Calculated properties

Calculations on Zn_In in BeIn2S4 (I-4) with r2SCAN, against HSE06's band edges yield an EA − EV of 0.92 eV, a depth ΔE of the deepest defect level from the closer of Ec and Ev of 0.92 eV, an acceptor-related emission peak energy of 1.26 eV and a classical energy barrier to non-radiative capture at the defect of 0.56 eV.
With r2SCAN, against HSE06's band edges, we obtain for Si_P in ordered Ga0.2Al0.8As0.5P0.5 (P1) an EA − EV of 0.23 eV, a depth ΔE of the deepest defect level from the closer of Ec and Ev of 0.23 eV, an acceptor-related emission peak energy of 2.03 eV and a classical energy barrier to non-radiative capture at the defect of 9.17 eV.
Calculations on Rb on Sr's site in Sr2PI (R-3m) with r2SCAN, against HSE06's band edges yield an EA − EV of 0.77 eV, a depth ΔE of the deepest defect level from the closer of Ec and Ev of 0.77 eV, an acceptor-related emission peak energy of 1.26 eV and a classical energy barrier to non-radiative capture at the defect of 1.28 eV.
Calculations on H_i in Sr6CaAl4O12Te (P4/mmm) with a hydrogen-like model (on r2SCAN's band mass) (remark: a hydrogen-like estimate) yield an EA − EV of 0.04 eV and a depth ΔE of the deepest defect level from the closer of Ec and Ev of 0.04 eV.
With r2SCAN, against HSE06's band edges, we obtain for Al_Ti in PbLaRhTiO6 (R3) an EA − EV of 0.27 eV and a depth ΔE of the deepest defect level from the closer of Ec and Ev of 0.27 eV.
Calculations on K_Ba in BaPbS2 (P21/c) with r2SCAN, against HSE06's band edges yield an EA − EV of 0.25 eV, a depth ΔE of the deepest defect level from the closer of Ec and Ev of 0.25 eV, an acceptor-related emission peak energy of 1.54 eV and a classical energy barrier to non-radiative capture at the defect of 1.35 eV.
With r2SCAN, against HSE06's band edges, we obtain for Li_Mg in CuMgAsO4 (Cmcm) an EA − EV of 0.78 eV and a depth ΔE of the deepest defect level from the closer of Ec and Ev of 0.78 eV.
Calculations on Li_Zn in Zn2SnS4 (I-4) with r2SCAN, against HSE06's band edges yield an EA − EV of 0.53 eV, a depth ΔE of the deepest defect level from the closer of Ec and Ev of 0.53 eV, an acceptor-related emission peak energy of 1.47 eV and a classical energy barrier to non-radiative capture at the defect of 0.92 eV.
With r2SCAN, against HSE06's band edges, we obtain for Be on Al's site in ZnAlON (P41) an EA − EV of 1.10 eV and a depth ΔE of the deepest defect level from the closer of Ec and Ev of 1.10 eV.
Calculations on H_i in Li2Cd13Sn2Te16 (P-42m) with r2SCAN+rVV10, against HSE06's band edges yield an EA − EV of 0.13 eV, a depth ΔE of the deepest defect level from the closer of Ec and Ev of 0.13 eV and a defect formation energy of interstitial hydrogen in the +1 charge state for EF at the top of the valence band of 1.23 eV.
With r2SCAN, against HSE06's band edges, we obtain for Li_Mg in chalcopyrite MgSiAs2 an EA − EV of 0.04 eV and a depth ΔE of the deepest defect level from the closer of Ec and Ev of 0.04 eV.
With a hydrogen-like model (on r2SCAN's band mass), we obtain for H_i in BaNb2O4 (P212121) (remark: a hydrogen-like estimate) an EA − EV of 0.04 eV and a depth ΔE of the deepest defect level from the closer of Ec and Ev of 0.04 eV.
With r2SCAN, against HSE06's band edges, we obtain for Zn_Al in AlSi3C3N (P3m1) an EA − EV of 0.37 eV, a depth ΔE of the deepest defect level from the closer of Ec and Ev of 0.37 eV, a photon energy ħω_max at the maximum of the defect emission band of 2.40 eV and a classical energy barrier to non-radiative capture at the defect of 3.80 eV.
With r2SCAN, against HSE06's band edges, we obtain for Sb_Te in Te2O5 (P21) an EA − EV of 0.87 eV and a depth ΔE of the deepest defect level from the closer of Ec and Ev of 0.87 eV.
Calculations on H_i in RbK2Tl2In2I7 (I4/mmm) with r2SCAN, against HSE06's band edges yield an EA − EV of 0.93 eV and a depth ΔE of the deepest defect level from the closer of Ec and Ev of 0.93 eV.
Calculations on Ge_As in ordered Ga0.25Al0.75As (P63mc) with r2SCAN, against HSE06's band edges yield an EA − EV of 0.18 eV, a depth ΔE of the deepest defect level from the closer of Ec and Ev of 0.18 eV, an acceptor-related emission peak energy of 1.55 eV and a classical energy barrier to non-radiative capture at the defect of 5.35 eV.
With r2SCAN+rVV10, against HSE06's band edges, we obtain for Sb_Te in GaTeI (P21/c) an EA − EV of 0.88 eV and a depth ΔE of the deepest defect level from the closer of Ec and Ev of 0.88 eV.
With r2SCAN, against HSE06's band edges, we obtain for N_O in Cu3Sc2GaO6 (P63/mcm) an EA − EV of 0.66 eV, a depth ΔE of the deepest defect level from the closer of Ec and Ev of 0.66 eV, an acceptor-related emission peak energy of 2.40 eV and a classical energy barrier to non-radiative capture at the defect of 3.54 eV.
With r2SCAN, against HSE06's band edges, we obtain for Li_Mg in LaMgPO (P4/nmm) an EA − EV of 0.23 eV and a depth ΔE of the deepest defect level from the closer of Ec and Ev of 0.23 eV.
Calculations on Sb_Te in BaTeS3 (Pnma) with r2SCAN, against HSE06's band edges yield an EA − EV of 1.04 eV and a depth ΔE of the deepest defect level from the closer of Ec and Ev of 1.04 eV.
With r2SCAN, against HSE06's band edges, we obtain for Se_Br in KCa4P2Br3 (R-3m) an EA − EV of 0.45 eV and a depth ΔE of the deepest defect level from the closer of Ec and Ev of 0.45 eV.
With r2SCAN, against HSE06's band edges, we obtain for F_i in BeGaAlO4 (Pnma) an EA − EV of 3.39 eV and a depth ΔE of the deepest defect level from the closer of Ec and Ev of 3.12 eV.
With a hydrogen-like model (on r2SCAN+rVV10's band mass), we obtain for Sc_Hf in alpha-HfNBr (remark: a hydrogen-like estimate) an EA − EV of 0.06 eV and a depth ΔE of the deepest defect level from the closer of Ec and Ev of 0.06 eV.
Calculations on Ge on As's site in wurtzite AlAs (P63mc) with r2SCAN+rVV10, against HSE06's band edges yield an EA − EV of 0.26 eV, a depth ΔE of the deepest defect level from the closer of Ec and Ev of 0.26 eV, an acceptor-related emission peak energy of 2.00 eV and a classical energy barrier to non-radiative capture at the defect of 7.01 eV.